## gaseous TaCl4(NEtMe), name: tetrachloro(ethylmethylamido)tantalum
ωB97M-V//ωB97X-D3(BJ) results
N 2p component of the MO emptied upon vertical ionization: 53 %
Cl 3p component of the MO emptied upon vertical ionization: 20 %
H 1s component of the MO emptied upon vertical ionization: 10 %
C 2p component of the MO emptied upon vertical ionization: 8 %
Ta 5d component of the MO emptied upon vertical ionization: 8 %
RMS radius of the vertically ionized orbital: 2.0 Å

## gaseous tBu-amd, name: the neutral radical of the N,N'-di-tert-butylacetamidinato ligand
ωB97M-V//ωB97X-D3(BJ) results
N 2p component of the MO emptied upon vertical ionization: 64 %
C 2p component of the MO emptied upon vertical ionization: 21 %
N 2s component of the MO emptied upon vertical ionization: 8 %
RMS radius of the vertically ionized orbital: 1.7 Å

## gaseous BH(NMe2)2, name: bis(dimethylamino)borane
ωB97M-V//ωB97X-D3(BJ) results
N 2p component of the MO emptied upon vertical ionization: 77 %
H 1s component of the MO emptied upon vertical ionization: 19 %
RMS radius of the vertically ionized orbital: 2.0 Å

## gaseous ZnEt(NEtMe), name: ethyl(ethylmethylamido)zinc
ωB97M-V//ωB97X-D3(BJ) results
N 2p component of the MO emptied upon vertical ionization: 75 %
H 1s component of the MO emptied upon vertical ionization: 18 %
RMS radius of the vertically ionized orbital: 1.5 Å

## gaseous CF3NF2, name: pentafluoromethylamine
ωB97M-V//ωB97X-D3(BJ) results
N 2p component of the MO emptied upon vertical ionization: 46 %
F 2p component of the MO emptied upon vertical ionization: 41 %
N 2s component of the MO emptied upon vertical ionization: 8 %
RMS radius of the vertically ionized orbital: 1.3 Å

## gaseous NtBu, name: tert-butylnitrene
ωB97M-V//ωB97X-D3(BJ) results
N 2p component of the MO emptied upon vertical ionization: 72 %
C 2p component of the MO emptied upon vertical ionization: 22 %
RMS radius of the vertically ionized orbital: 1.4 Å

## gaseous Ge(NHMe)(NEtMe), name: (ethylmethylamido)(methylamido)germanium
ωB97M-V//ωB97X-D3(BJ) results
N 2p component of the MO emptied upon vertical ionization: 78 %
H 1s component of the MO emptied upon vertical ionization: 12 %
C 2p component of the MO emptied upon vertical ionization: 6 %
RMS radius of the vertically ionized orbital: 1.9 Å

## gaseous CHF2CN, name: difluoroacetonitrile
ωB97M-V//ωB97X-D3(BJ) results
N 2p component of the MO emptied upon vertical ionization: 45 %
C 2p component of the MO emptied upon vertical ionization: 38 %
H 1s component of the MO emptied upon vertical ionization: 7 %
F 2p component of the MO emptied upon vertical ionization: 6 %
contribution from outside the free atoms' occupied shells to the orbital emptied by vertical ionisation: 4 %
RMS radius of the vertically ionized orbital: 1.4 Å

## gaseous SiH3(NHtBu), name: (tert-butylamino)silane
ωB97M-V//ωB97X-D3(BJ) results
N 2p component of the MO emptied upon vertical ionization: 71 %
H 1s component of the MO emptied upon vertical ionization: 14 %
C 2p component of the MO emptied upon vertical ionization: 12 %
RMS radius of the vertically ionized orbital: 1.6 Å